Calculated properties

With r2SCAN, we obtain for CaAl2O4 in P21/m a CBM effective mass of 1.42 mₑ.
With r2SCAN, we obtain for Y2Br2Cl in C2/m a CBM effective mass of 1.69 mₑ.
Calculations on CdHg2Se2I2 in P-4m2 with r2SCAN+rVV10 yield a CBM effective mass of 0.13 mₑ.
Calculations on BiAgS2 in R-3m with r2SCAN yield a CBM effective mass of 0.28 mₑ.
Calculations on BeLiSb in F-43m with r2SCAN yield a CBM effective mass of 0.42 mₑ.
With r2SCAN+rVV10, we obtain for In2MgSe4 in Imma a CBM effective mass of 0.09 mₑ.
With r2SCAN, we obtain for AuAg2Lu3O6 in C2/m a CBM effective mass of 0.62 mₑ.
With r2SCAN, we obtain for Li3CdZn2Sb3 in Imm2 a CBM effective mass of 0.10 mₑ.
With r2SCAN, we obtain for MoAsTe2 in P-3m1 a CBM effective mass of 0.90 mₑ.
With r2SCAN, we obtain for MgGa2Ge2O8 in P21/c a CBM effective mass of 0.36 mₑ.
Calculations on Hf2LiN3 in Cmcm with r2SCAN yield a CBM effective mass of 0.30 mₑ.
Calculations on TlSbS2 in P2_1/c with r2SCAN+rVV10 yield a CBM effective mass of 0.38 mₑ.
With r2SCAN+rVV10, we obtain for rocksaline WMgN2 a CBM effective mass of 0.52 mₑ.
With r2SCAN, we obtain for W2CuYO8 in P2/c a CBM effective mass of 2.72 mₑ.
With r2SCAN, we obtain for GaLaO3 in Pm-3m a CBM effective mass of 0.65 mₑ.
With r2SCAN, we obtain for TlInB2O6 in R-3 a CBM effective mass of 0.48 mₑ.
With r2SCAN, we obtain for AgCs2GeCl5 in C2/m a CBM effective mass of 0.57 mₑ.
Calculations on Mo2PbTl2O8 in R-3m with r2SCAN yield a CBM effective mass of 1.94 mₑ.
With r2SCAN+rVV10, we obtain for HgLaI5 in Pm a CBM effective mass of 0.56 mₑ.
Calculations on Cd2CaP2 in P-3m1 with r2SCAN yield a CBM effective mass of 0.18 mₑ.
With r2SCAN, we obtain for GaBeBO4 in I-4 a CBM effective mass of 0.53 mₑ.
With r2SCAN, we obtain for wollastonite-type CaGeO3 a CBM effective mass of 0.47 mₑ.
With r2SCAN, we obtain for AgYTe2 in P-42_1m a CBM effective mass of 0.56 mₑ.
Calculations on MnPtBr6 in R-3 with r2SCAN+U+rVV10 yield a CBM effective mass of 2.23 mₑ.